First-principles data

r²SCAN+rVV10 run on ZnAl₄O₇ [C2/c], neutral missing O atom (VO) (site 2 of 4), vs. pure elements, 48 atoms/cell (remark: doubtful: it includes the strain energy of another functional's geometry) finished: formation energy = 6.4 eV
PBEsol run on Pd9Cu2Zn [P4/mmm], neutral Pd vacancy (site 1 of 4), 48-atom cell, from the pure elements finished: formation energy = 1.3 eV
rVV10 run on Hf₂ZrSn₂S₁₀ [Cm], neutral missing S atom (VS) (site 3 of 10), vs. pure elements, 30 atoms/cell (remark: doubtful: it relaxed to a cell whose proportions differ from the given one's by over 8%) finished: formation energy = 2.2 eV
optB88-vdW run on PtCu3Zn4 [Pmma], neutral C interstitial, 32-atom cell, from the pure elements (remark: doubtful: it includes the strain energy of another functional's geometry) finished: formation energy = 3.1 eV
PET-OMAD-S (machine-learned potential) run on YScNb₂Ge₂ [P4mm], neutral Sc on the Y site (ScY), vs. pure elements, 24 atoms/cell finished: formation energy = 0.1 eV
LAK run on MgPt2Al [I4/mmm], neutral Pt vacancy, 32-atom cell, from the pure elements (remark: doubtful: it includes the strain energy of another functional's geometry) finished: formation energy = 2.0 eV
PET-OMAD-S (machine-learned potential) run on Hf₄NbC₂N₃ [I4mm], neutral H in an interstitial position (Hᵢ), vs. pure elements, 50 atoms/cell finished: formation energy = 1.3 eV
HSE06 run on BiVO₄ [Pnna], neutral native O interstitial (Oᵢ), vs. pure elements, 48 atoms/cell finished: formation energy = 1.5 eV
r²SCAN+rVV10 run on Mn₂FeAl [F4̄3m], neutral Mn on the Fe site (MnFe), vs. pure elements, 32 atoms/cell finished: formation energy = -0.2 eV
MACE-MPA-0 (machine-learned potential) run on Y6AlSb2 [P-62m], neutral C interstitial, 27-atom cell, from the pure elements finished: formation energy = -0.7 eV
PBEsol run on Mg₃VO₄ [P2/c], neutral vanadium on the Mg site (site 2 of 3), vs. pure elements, 32 atoms/cell finished: formation energy = 2.4 eV
r2SCAN run on La₅YIn₆ [C2/m], neutral missing La atom (VLa) (site 1 of 3), vs. pure elements, 24 atoms/cell finished: formation energy = 2.0 eV
PBEsol run on K₂Li₃I₅ [C2/m], neutral missing K atom (VK), vs. pure elements, 30 atoms/cell finished: formation energy = 4.0 eV
r²SCAN+rVV10 run on La₂RhNi₈Al [Cmmm], neutral missing Ni atom (VNi) (next to 1 Al, 3 La, 7 Ni and 1 Rh), vs. pure elements, 36 atoms/cell finished: formation energy = 0.9 eV
optPBE-vdW run on Sc₂IrCo₃ [R3̄m], neutral missing Sc atom (VSc), vs. pure elements, 24 atoms/cell finished: formation energy = 2.9 eV
r2SCAN run on YSc₂InN₄ [C2/m], neutral missing N atom (VN) (next to 1 In, 4 Sc and 1 Y), vs. pure elements, 32 atoms/cell finished: formation energy = 3.3 eV